Simulation summary

[PBEsol+DMFT] BaMnAs2O8 (space group C2/m, no. 12) (remark: not the ground state): maximum dynamically screened moment of a d shell in the paramagnetic state = 2.945 Bohr magnetons, largest equal-time local magnetic moment of any d shell = 3.140 Bohr magnetons
[PBEsol+DMFT] Fe2RhPd (space group P4/mmm, no. 123), Pd-site Pt, 1 in 8: maximum dynamically screened moment of a d shell in the paramagnetic state = 2.508 Bohr magnetons, largest equal-time local magnetic moment of any d shell = 2.772 Bohr magnetons
[PBEsol+DMFT] Ni2SnSb (space group Pmmn, no. 59), Sb-site Al, 1 in 8: maximum dynamically screened moment of a d shell in the paramagnetic state = 0.057 Bohr magnetons, largest equal-time local magnetic moment of any d shell = 0.966 Bohr magnetons
[PBEsol+DMFT] NaH3Co2Mo2O10 (space group C2/m, no. 12), Co-site Ga, 1 in 4: maximum dynamically screened moment of a d shell in the paramagnetic state = 2.861 Bohr magnetons, largest equal-time local magnetic moment of any d shell = 2.890 Bohr magnetons
[PBEsol+DMFT] Fe2Co5Pt (space group R3m): maximum dynamically screened moment of a d shell in the paramagnetic state = 1.735 Bohr magnetons, largest equal-time local magnetic moment of any d shell = 2.372 Bohr magnetons
[PBEsol+DMFT] Ru2B3 (space group P6_3/mmc, no. 194): maximum dynamically screened moment of a d shell in the paramagnetic state = 0.074 Bohr magnetons, largest equal-time local magnetic moment of any d shell = 1.512 Bohr magnetons
[PBEsol+DMFT] Ti2W10AlCu3 (space group Fmm2, no. 42): maximum dynamically screened moment of a d shell in the paramagnetic state = 0.172 Bohr magnetons, largest equal-time local magnetic moment of any d shell = 1.600 Bohr magnetons, quasiparticle mass enhancement factor m*/m_b = 1.037
[PBEsol+DMFT] LiCoC4O4 (space group P-43m, no. 215), C-site B, 6.25% B: maximum dynamically screened moment of a d shell in the paramagnetic state = 0.370 Bohr magnetons, largest equal-time local magnetic moment of any d shell = 1.319 Bohr magnetons
[PBEsol+DMFT] La2IrNi4Sb3 (space group P-4m2, no. 115), Sb-site Sn (4-fold site), 16.7% Sn: maximum dynamically screened moment of a d shell in the paramagnetic state = 0.140 Bohr magnetons, largest equal-time local magnetic moment of any d shell = 1.008 Bohr magnetons
[PBEsol+DMFT] Sc2Rh4ZnCd (space group P4/mmm, no. 123): maximum dynamically screened moment of a d shell in the paramagnetic state = 0.037 Bohr magnetons, largest equal-time local magnetic moment of any d shell = 1.114 Bohr magnetons, quasiparticle mass enhancement factor m*/m_b = 1.093
[PBEsol+DMFT] Mn6WFe (space group Amm2, no. 38): maximum dynamically screened moment of a d shell in the paramagnetic state = 1.595 Bohr magnetons, largest equal-time local magnetic moment of any d shell = 2.484 Bohr magnetons
[PBEsol+DMFT] SrNi2As2O8 (space group R-3, no. 148): maximum dynamically screened moment of a d shell in the paramagnetic state = 1.867 Bohr magnetons, largest equal-time local magnetic moment of any d shell = 1.903 Bohr magnetons
[PBEsol+DMFT] MnNi4Si4Ge2 (space group C2, no. 5): maximum dynamically screened moment of a d shell in the paramagnetic state = 3.668 Bohr magnetons, largest equal-time local magnetic moment of any d shell = 3.793 Bohr magnetons
[PBEsol+DMFT] kagome-staircase Ni3V2O8, vanadium-site Mo, 1 in 4: maximum dynamically screened moment of a d shell in the paramagnetic state = 1.834 Bohr magnetons, largest equal-time local magnetic moment of any d shell = 1.885 Bohr magnetons
[PBEsol+DMFT] Mn2FeGa (space group F-43m), (110) surface, 8.0 Å film: maximum dynamically screened moment of a d shell in the paramagnetic state = 3.216 Bohr magnetons, largest equal-time local magnetic moment of any d shell = 3.442 Bohr magnetons
[PBEsol+DMFT] Ti2Pd2Sn (space group R-3m, no. 166): maximum dynamically screened moment of a d shell in the paramagnetic state = 0.505 Bohr magnetons, largest equal-time local magnetic moment of any d shell = 1.704 Bohr magnetons, quasiparticle mass enhancement factor m*/m_b = 1.464
[PBEsol+DMFT] 1T-VS2, vanadium-site Fe, 11.1% Fe: maximum dynamically screened moment of a d shell in the paramagnetic state = 0.624 Bohr magnetons, largest equal-time local magnetic moment of any d shell = 1.860 Bohr magnetons
[PBEsol+DMFT] TiFeNiAl (space group F-43m, no. 216): maximum dynamically screened moment of a d shell in the paramagnetic state = 0.502 Bohr magnetons, largest equal-time local magnetic moment of any d shell = 1.721 Bohr magnetons
[PBEsol+DMFT] YMnCrSi2 (space group I-4m2), Ti substituting for Mn, 1 in 5: maximum dynamically screened moment of a d shell in the paramagnetic state = 2.838 Bohr magnetons, largest equal-time local magnetic moment of any d shell = 3.285 Bohr magnetons
[PBEsol+DMFT] PdNi2Sn4 (space group R-3m): maximum dynamically screened moment of a d shell in the paramagnetic state = 0.040 Bohr magnetons, largest equal-time local magnetic moment of any d shell = 0.955 Bohr magnetons, quasiparticle mass enhancement factor m*/m_b = 1.109
[PBEsol+DMFT] CrMnCoSi (space group F-43m, no. 216), neutral Cr monovacancy, 32-atom cell: maximum dynamically screened moment of a d shell in the paramagnetic state = 3.249 Bohr magnetons, largest equal-time local magnetic moment of any d shell = 3.471 Bohr magnetons
[PBEsol+DMFT] Sc3Co2Pd(110) (space group P4/mmm, no. 123), 8.9 Å film: maximum dynamically screened moment of a d shell in the paramagnetic state = 0.352 Bohr magnetons, largest equal-time local magnetic moment of any d shell = 1.453 Bohr magnetons, quasiparticle mass enhancement factor m*/m_b = 1.325
[PBEsol+DMFT] TaCo7 (space group Fm-3m, no. 225): maximum dynamically screened moment of a d shell in the paramagnetic state = 0.820 Bohr magnetons, largest equal-time local magnetic moment of any d shell = 1.675 Bohr magnetons
[PBEsol+DMFT] LaRhAsO (space group P4/nmm, no. 129), As-site Sb, 1 in 8: maximum dynamically screened moment of a d shell in the paramagnetic state = 0.147 Bohr magnetons, largest equal-time local magnetic moment of any d shell = 1.215 Bohr magnetons
[PBEsol+DMFT] Ti2Al5 (space group I4/mmm, no. 139): maximum dynamically screened moment of a d shell in the paramagnetic state = 0.237 Bohr magnetons, largest equal-time local magnetic moment of any d shell = 1.671 Bohr magnetons
[PBEsol+DMFT] NiV2O6 (space group Amm2), (010) surface, 10.7 Å film: maximum dynamically screened moment of a d shell in the paramagnetic state = 1.891 Bohr magnetons, largest equal-time local magnetic moment of any d shell = 1.930 Bohr magnetons
[PBEsol+DMFT] Ta3NbCo8 (space group P3m1, no. 156): maximum dynamically screened moment of a d shell in the paramagnetic state = 0.292 Bohr magnetons, largest equal-time local magnetic moment of any d shell = 1.748 Bohr magnetons
[PBEsol+DMFT] ZrNi4P2 (space group P4_2/mnm, no. 136), neutral Zr monovacancy, 28-atom cell: maximum dynamically screened moment of a d shell in the paramagnetic state = 0.082 Bohr magnetons, largest equal-time local magnetic moment of any d shell = 1.007 Bohr magnetons
[PBEsol+DMFT] BaRuP(101) (space group P4/nmm, no. 129), 14.9 Å film: maximum dynamically screened moment of a d shell in the paramagnetic state = 0.139 Bohr magnetons, largest equal-time local magnetic moment of any d shell = 1.429 Bohr magnetons, quasiparticle mass enhancement factor m*/m_b = 1.091
[PBEsol+DMFT] Cr2HfZrN4 (space group R3m), C substituting for N (site 4 of 8), 12.5% C: maximum dynamically screened moment of a d shell in the paramagnetic state = 2.095 Bohr magnetons, largest equal-time local magnetic moment of any d shell = 2.561 Bohr magnetons
[PBEsol+DMFT] C40 CrSi2 (space group P6_222, no. 180), Si-site Cd, 4.17% Cd: maximum dynamically screened moment of a d shell in the paramagnetic state = 0.332 Bohr magnetons, largest equal-time local magnetic moment of any d shell = 1.891 Bohr magnetons
[PBEsol+DMFT] TiCo2Ni (space group P4/mmm, no. 123): maximum dynamically screened moment of a d shell in the paramagnetic state = 0.439 Bohr magnetons, largest equal-time local magnetic moment of any d shell = 1.615 Bohr magnetons